Calculations on O₄S₃SeTe₄ in #8 with MACE-MPA-0+D3(BJ) (machine-learned potential) yield a Hill-averaged shear modulus G_H of 15.86 GPa, a VRH-averaged elastic modulus E of 40.74 GPa, a maximum phonon frequency at Γ (simulation cell) of 545.9 1/cm, a mixing energy relative to TeOSe and TeOS in the P21/m structure of -4.255 meV per atom and a Poisson's ratio ν_H in the Hill approximation of 0.285.

Calculations on ordered Hf₀.₈Zr₀.₂C in #139 with PET-OMat-S (machine-learned potential) yield a Hill-averaged shear modulus G_H of 165.3 GPa, a VRH-averaged elastic modulus E of 400.6 GPa, an elastic stiffness c11 of 447.0 GPa, an elastic stiffness c12 of 141.6 GPa, an elastic stiffness c13 of 106.0 GPa and an elastic stiffness c33 of 482.2 GPa.

With PET-OMat-S (machine-learned potential), we obtain for Mn₂S₈Zr₃ in #12 a Hill-averaged shear modulus G_H of 23.89 GPa, a VRH-averaged elastic modulus E of 62.30 GPa, a Poisson's ratio ν_H in the Hill approximation of 0.304, a longitudinal sound velocity v_l (polycrystalline) of 4.747 km s⁻¹, a transverse sound velocity v_t of the polycrystalline aggregate of 2.520 km s⁻¹ and a Debye characteristic temperature from elastic data of 300.4 K.

Calculations on AuPd₂Zn₆ in #189 with PET-OMAD-S (machine-learned potential) yield a Hill-averaged shear modulus G_H of 25.51 GPa, a VRH-averaged elastic modulus E of 71.41 GPa, an elastic stiffness c11 of 176.9 GPa, an elastic stiffness c12 of 128.7 GPa, an elastic stiffness c13 of 82.01 GPa and an elastic stiffness c33 of 149.8 GPa.

With PET-OMAD-S (machine-learned potential), we obtain for Al₃As₅GaIn in #8 a Hill-averaged shear modulus G_H of 33.04 GPa, a VRH-averaged elastic modulus E of 84.37 GPa, a Poisson's ratio ν_H in the Hill approximation of 0.277, a calculated Vickers hardness (empirical relation) of 4.989 GPa, a longitudinal sound velocity v_l (polycrystalline) of 4.898 km s⁻¹ and a transverse sound velocity v_t of the polycrystalline aggregate of 2.721 km s⁻¹.

Calculations on Sc6AsP2Sb2Bi in C2/m with PET-MAD-S 1.6 (machine-learned potential) yield a Hill-averaged shear modulus G_H of 52.42 GPa, a VRH-averaged elastic modulus E of 128.7 GPa, a maximum phonon frequency at Γ (simulation cell) of 296.3 1/cm, a mixing energy relative to Sc₆As₃Sb₂Bi and Sc₆P₃Sb₂Bi in the C2/m structure of 2.094 meV per atom, a Poisson's ratio ν_H in the Hill approximation of 0.228 and a longitudinal sound velocity v_l (polycrystalline) of 5.301 km s⁻¹.

Calculations on FeO₆RuSr in #149 with PET-OMat-S (machine-learned potential) yield a Hill-averaged shear modulus G_H of 34.54 GPa, a VRH-averaged elastic modulus E of 91.52 GPa, a maximum phonon frequency at Γ (simulation cell) of 662.3 1/cm, a mixing energy relative to SrRu₂O₆ and SrFe₂O₆ in the P3̄1m structure of -61.00 meV per atom, a Poisson's ratio ν_H in the Hill approximation of 0.325 and a longitudinal sound velocity v_l (polycrystalline) of 5.451 km s⁻¹.

Calculations on Hf₂Zn₃ in #63 with PET-OMAD-S (machine-learned potential) yield a Hill-averaged shear modulus G_H of 60.34 GPa, a VRH-averaged elastic modulus E of 152.8 GPa, a Poisson's ratio ν_H in the Hill approximation of 0.266, a longitudinal sound velocity v_l (polycrystalline) of 4.154 km s⁻¹, a transverse sound velocity v_t of the polycrystalline aggregate of 2.345 km s⁻¹ and a Debye characteristic temperature from elastic data of 303.6 K.

With PET-OMat-S (machine-learned potential), we obtain for Al₇Ni₂Ru₅ in #123 a Hill-averaged shear modulus G_H of 96.36 GPa, a VRH-averaged elastic modulus E of 245.4 GPa, an elastic stiffness c11 of 272.3 GPa, an elastic stiffness c12 of 136.0 GPa, an elastic stiffness c13 of 128.6 GPa and an elastic stiffness c33 of 293.8 GPa.

With PET-OMat-S (machine-learned potential), we obtain for B2 RhY in #221 a Hill-averaged shear modulus G_H of 43.59 GPa, a VRH-averaged elastic modulus E of 115.1 GPa, an elastic stiffness c11 of 189.6 GPa, an elastic stiffness c12 of 65.04 GPa, an elastic stiffness c44 of 34.22 GPa and a Poisson's ratio ν_H in the Hill approximation of 0.320.

With DFT (LDA), we obtain for strontium nitride hydride in #227 a Hill-averaged shear modulus G_H of 38.45 GPa, a VRH-averaged elastic modulus E of 92.63 GPa, an elastic stiffness c11 of 104.8 GPa, an elastic stiffness c12 of 25.96 GPa, an elastic stiffness c44 of 37.82 GPa and a Poisson's ratio ν_H in the Hill approximation of 0.204.

With DFT-r2SCAN, we obtain for Cu4In4Te3SeS4 in P1 a Hill-averaged shear modulus G_H of 23.16 GPa, a VRH-averaged elastic modulus E of 61.45 GPa, a maximum phonon frequency at Γ (simulation cell) of 327.0 1/cm, a mixing energy relative to CuInSeS and CuInTeS in the P1 structure of 4.411 meV per atom, a Poisson's ratio ν_H in the Hill approximation of 0.327 and a longitudinal sound velocity v_l (polycrystalline) of 4.063 km s⁻¹.

With DFT-r2SCAN, we obtain for AlInIr₂Rh₂Zn₂ in #111 a Hill-averaged shear modulus G_H of 98.48 GPa, a VRH-averaged elastic modulus E of 255.4 GPa, a mixing energy relative to IrRhZnAl and IrRhZnIn in the P4̄3m structure of 27.65 meV per atom, a Poisson's ratio ν_H in the Hill approximation of 0.297, a longitudinal sound velocity v_l (polycrystalline) of 5.198 km s⁻¹ and a transverse sound velocity v_t of the polycrystalline aggregate of 2.795 km s⁻¹.

With PET-OMat-S (machine-learned potential), we obtain for PbCdSe2 in P63mc a Hill-averaged shear modulus G_H of 6.73 GPa, a VRH-averaged elastic modulus E of 18.80 GPa, an elastic stiffness c11 of 42.44 GPa, an elastic stiffness c12 of 29.01 GPa, an elastic stiffness c13 of 17.14 GPa and an elastic stiffness c33 of 60.17 GPa.

With MACE-MPA-0+D3(BJ) (machine-learned potential), we obtain for Al₂GaLaO₆ in #2 a Hill-averaged shear modulus G_H of 61.63 GPa, a VRH-averaged elastic modulus E of 159.4 GPa, a maximum phonon frequency at Γ (simulation cell) of 805.1 1/cm, a Poisson's ratio ν_H in the Hill approximation of 0.293, a longitudinal sound velocity v_l (polycrystalline) of 6.627 km s⁻¹ and a transverse sound velocity v_t of the polycrystalline aggregate of 3.586 km s⁻¹.

Calculations on AgCuGa₂Se₄ in #82 with SevenNet-0 (machine-learned potential) yield a Hill-averaged shear modulus G_H of 16.48 GPa, a VRH-averaged elastic modulus E of 44.74 GPa, an elastic stiffness c11 of 66.94 GPa, an elastic stiffness c12 of 45.34 GPa, an elastic stiffness c13 of 45.38 GPa and an elastic stiffness c33 of 64.74 GPa.